DFT results

At the HSE06 level, monoclinic CoIn2Na3O6 (C2/m) shows a calculated band-gap energy of 4.18 eV.

At the PBEsol+D3 level, a neutral nitrogen interstitial (N_i) in rhombohedral AlGaN2 (R-3m) (cell size N_atoms = 32) shows a calculated max. energy gap near E_F of 1.499 eV and a calculated ε(lowest unoccupied) − ε(highest occupied) of 0.000 eV.

At the PBEsol level, a (001) film of ThGe2 (about 10 Å thick) shows a cell parameter a of 4.117 Å, a length of lattice vector b of 16.76 Å, a ⟨d_NN⟩ of 2.730 Å and a thickness d from the bottommost to the topmost atom of 8.086 Å.

According to r²SCAN, a nanosheet of Nb3S8Ta has a density of states N(E) averaged over approximately E_F ± 0.4 eV of 0.586 states/eV per atom and a maximum zone-centre phonon frequency ω_max of the modelled cell of 393.9 1/cm.

At the PBE level, tetragonal Ga3Ta2 (P4/m) (remark: without LO-TO splitting) shows an ω_max(Γ) of 235 1/cm.

According to HSE06@PBE, wurtzite aluminum nitride(10-10) surface (P63mc) (5.4-Å-thick slab) has a calculated minimum direct band gap of 3.822 eV. Measurements on bulk AlN (P63mc) find a band gap of 6.23 eV (300 K).

At the revPBE level, orthorhombic B2FeNi(010) surface (Pmn21) (10.2-Å-thick slab) shows a work function Φ of 4.05 eV.

At the MACE-MPA-0 (machine-learned potential) level, cubic Ag3Cl4Cs (Pm-3m) shows a volume per atom of 27.7 Å³ per atom.

At the GLLB-SC level, 4H-lead iodide (P63mc) shows a reciprocal of the direction-averaged inverse hole effective mass of 1.089 m_e.

At the RPBE level, L12 MnPt3 shows a density of states N(E) averaged over approximately E_F ± 0.2 eV of 0.801 states/eV per atom, a mean Fermi speed of 4.169 10⁵ m/s, a DOS spin polarization near E_F of 20.66 % and a maximum local spin moment of 3.816 Bohr magnetons. Measurements on it find an ordered moment of 3.6 μB (for Mn).

According to MACE-MPA-0 (machine-learned potential), a neutral oxygen vacancy defect (Vac_O) (site 3 of 5) in B-type yttrium oxide (30-atom host supercell, O-rich regime) has an energy of formation of 6.47 eV.

At the PBE+D3(BJ) level, a neutral selenium vacancy defect (Vac_Se) (site 2 of 5) in triclinic Se5Te (P1) (30-atom host supercell, Se-rich regime) (remark: doubtful: it includes the strain energy of another functional's geometry) shows an energy of formation of 1.20 eV.

At the MACE-MPA-0 (machine-learned potential) level, orthorhombic Al2AsGaSb2 (Imm2) shows a bulk modulus B of 54 GPa.

According to PBEsol, the (001) face of insizwaite (platinum dibismuthide) (13.4-Å-thick slab) has a γ_surf of 0.66 J/m2.

At the PBE level, Nowotny–Juza AsLiMg(110) surface (8.8-Å-thick slab) shows an EA of 3.07 eV.

According to PBE, the (001) surface of rock-salt PbTe (Fm-3m) (9.7 Å film) has a calculated minimum direct band gap of 0.798 eV. As measured, bulk PbTe (rocksalt, Fm-3m) has a smallest direct gap of 0.32 eV (300 K).